[transition-state theory on PBE0-D3(BJ)] gas-phase reaction Ga(NMe2)3 + HF → GaF(NMe2)2 + HNMe2 (remark: not checked against measurements; the reactants first form a complex; the barrier from the reactants' complex may be much higher): log10 of the effective first-order rate constant in s⁻¹ for 100 Pa of coreactant at 400 °C = 6.5
[transition-state theory on r2SCAN-D4//PBE0-D3(BJ)] the gas-phase reaction Zn(OtBu)2 + H2S → Zn(OtBu)(SH) + tBuOH (remark: not checked against measurements; the reactants first form a complex; the barrier from the reactants' complex may be much higher): log10 of the effective first-order rate constant in s⁻¹ for 100 Pa of coreactant at 200 °C = 4.7, log10 of the effective first-order rate constant in s⁻¹ for 100 Pa of coreactant at 300 °C = 4.3, log10 of the effective first-order rate constant in s⁻¹ for 100 Pa of coreactant at 400 °C = 3.9
[transition-state theory on ωB97M(2)//PBE0-D3(BJ)] gas-phase reaction SeH2 + NH3 → SeH(NH2) + H2 (remark: not checked against measurements; the barrier from the reactants' complex may be much higher): log10 of the effective first-order rate constant in s⁻¹ for 100 Pa of coreactant at 200 °C = -31.7, log10 of the effective first-order rate constant in s⁻¹ for 100 Pa of coreactant at 300 °C = -25.7, log10 of the effective first-order rate constant in s⁻¹ for 100 Pa of coreactant at 400 °C = -21.4
[transition-state theory on ωB97M(2)//PBE0-D3(BJ)] the gas-phase reaction Si(OtBu)4 + HF → SiF(OtBu)3 + tBuOH (remark: not checked against measurements; the barrier from the reactants' complex may be much higher): log10 of the effective first-order rate constant in s⁻¹ for 100 Pa of coreactant at 200 °C = -6.6, log10 of the effective first-order rate constant in s⁻¹ for 100 Pa of coreactant at 300 °C = -5.0, log10 of the effective first-order rate constant in s⁻¹ for 100 Pa of coreactant at 400 °C = -3.9
[transition-state theory on ωB97M-V//PBE0-D3(BJ)] gas-phase reaction TiCp(NMe2)3 + H2 → TiH(NMe2)3 + CpH (remark: not checked against measurements): log10 of the effective first-order rate constant in s⁻¹ for 100 Pa of coreactant at 200 °C = -18.1, log10 of the effective first-order rate constant in s⁻¹ for 100 Pa of coreactant at 300 °C = -14.2, log10 of the effective first-order rate constant in s⁻¹ for 100 Pa of coreactant at 400 °C = -11.5
[transition-state theory on PBE0-D3(BJ)] gas-phase reaction Al(NEt2)3 + H2O → Al(NEt2)2(OH) + HNEt2 (remark: not checked against measurements; the saddle lies below the separated products; the reactants first form a complex; the barrier from the reactants' complex may be much higher): log10 of the effective first-order rate constant in s⁻¹ for 100 Pa of coreactant at 400 °C = 6.2
[transition-state theory on ωB97M(2)//PBE0-D3(BJ)] gas-phase reaction Ta(NEtMe)5 + NH3 → Ta(NH2)(NEtMe)4 + HNEtMe (remark: not checked against measurements; the barrier from the reactants' complex may be much higher): log10 of the effective first-order rate constant in s⁻¹ for 100 Pa of coreactant at 200 °C = -1.6, log10 of the effective first-order rate constant in s⁻¹ for 100 Pa of coreactant at 300 °C = -1.0, log10 of the effective first-order rate constant in s⁻¹ for 100 Pa of coreactant at 400 °C = -0.5
[transition-state theory on ωB97M(2)//PBE0-D3(BJ)] gas-phase reaction ZnMe2 + NH3 → ZnMe(NH2) + CH4 (remark: not checked against measurements; the barrier from the reactants' complex may be much higher): log10 of the effective first-order rate constant in s⁻¹ for 100 Pa of coreactant at 200 °C = -9.4, log10 of the effective first-order rate constant in s⁻¹ for 100 Pa of coreactant at 300 °C = -7.1, log10 of the effective first-order rate constant in s⁻¹ for 100 Pa of coreactant at 400 °C = -5.5
[transition-state theory on r2SCAN-D4//PBE0-D3(BJ)] gas-phase reaction GeBr4 + H2O → GeBr3(OH) + HBr (remark: not checked against measurements; the barrier from the reactants' complex may be much higher): log10 of the effective first-order rate constant in s⁻¹ for 100 Pa of coreactant at 200 °C = -6.4, log10 of the effective first-order rate constant in s⁻¹ for 100 Pa of coreactant at 300 °C = -4.8, log10 of the effective first-order rate constant in s⁻¹ for 100 Pa of coreactant at 400 °C = -3.6
[transition-state theory on PBE0-D3(BJ)//ωB97M-V] the gas-phase reaction WBr6 + H2 → WHBr5 + HBr (remark: not checked against measurements): log10 of the effective first-order rate constant in s⁻¹ for 100 Pa of coreactant at 200 °C = -5.5, log10 of the effective first-order rate constant in s⁻¹ for 100 Pa of coreactant at 300 °C = -3.8, log10 of the effective first-order rate constant in s⁻¹ for 100 Pa of coreactant at 400 °C = -2.6
[transition-state theory on r2SCAN-D4//PBE0-D3(BJ)] gas-phase reaction W(OMe)6 + NH3 → W(NH2)(OMe)5 + MeOH (remark: not checked against measurements; the barrier from the reactants' complex may be much higher): log10 of the effective first-order rate constant in s⁻¹ for 100 Pa of coreactant at 200 °C = -8.4, log10 of the effective first-order rate constant in s⁻¹ for 100 Pa of coreactant at 300 °C = -6.7, log10 of the effective first-order rate constant in s⁻¹ for 100 Pa of coreactant at 400 °C = -5.4
[transition-state theory on r2SCAN-D4//PBE0-D3(BJ)] gas-phase reaction Sn(tBu)(NMe2)3 + NH3 → Sn(tBu)(NH2)(NMe2)2 + HNMe2 (remark: not checked against measurements; the barrier from the reactants' complex may be much higher): log10 of the effective first-order rate constant in s⁻¹ for 100 Pa of coreactant at 200 °C = -1.5, log10 of the effective first-order rate constant in s⁻¹ for 100 Pa of coreactant at 300 °C = -0.8, log10 of the effective first-order rate constant in s⁻¹ for 100 Pa of coreactant at 400 °C = -0.3
[transition-state theory on CCSD(T)//PBE0-D3(BJ)] gas-phase reaction B(OtBu)3 + HF → BF(OtBu)2 + tBuOH (remark: not checked against measurements; the barrier from the reactants' complex may be much higher): log10 of the effective first-order rate constant in s⁻¹ for 100 Pa of coreactant at 200 °C = -5.5, log10 of the effective first-order rate constant in s⁻¹ for 100 Pa of coreactant at 300 °C = -4.1, log10 of the effective first-order rate constant in s⁻¹ for 100 Pa of coreactant at 400 °C = -3.0
[transition-state theory on ωB97M(2)//PBE0-D3(BJ)] the gas-phase reaction Ir(thd)(chd) + H2 → IrH(chd) + Hthd, chd: 1,3-cyclohexadiene, thd: 2,2,6,6-tetramethyl-3,5-heptanedionato (remark: not checked against measurements; the saddle lies below the separated products; oxidative addition wasn't searched): log10 of the effective first-order rate constant in s⁻¹ for 100 Pa of coreactant at 200 °C = -8.2, log10 of the effective first-order rate constant in s⁻¹ for 100 Pa of coreactant at 300 °C = -5.8, log10 of the effective first-order rate constant in s⁻¹ for 100 Pa of coreactant at 400 °C = -4.3
[transition-state theory on r2SCAN-D4//PBE0-D3(BJ)] gas-phase reaction WF6 + H2O → WF5(OH) + HF (remark: not checked against measurements; the barrier from the reactants' complex may be much higher): log10 of the effective first-order rate constant in s⁻¹ for 100 Pa of coreactant at 200 °C = -4.1, log10 of the effective first-order rate constant in s⁻¹ for 100 Pa of coreactant at 300 °C = -2.9, log10 of the effective first-order rate constant in s⁻¹ for 100 Pa of coreactant at 400 °C = -2.0
[transition-state theory on CCSD(T)//PBE0-D3(BJ)] gas-phase reaction Si5H12 + NH3 → Si(SiH3)3(NH2) + SiH4 (remark: not checked against measurements; the barrier from the reactants' complex may be much higher): log10 of the effective first-order rate constant in s⁻¹ for 100 Pa of coreactant at 200 °C = -16.1, log10 of the effective first-order rate constant in s⁻¹ for 100 Pa of coreactant at 300 °C = -12.6, log10 of the effective first-order rate constant in s⁻¹ for 100 Pa of coreactant at 400 °C = -10.1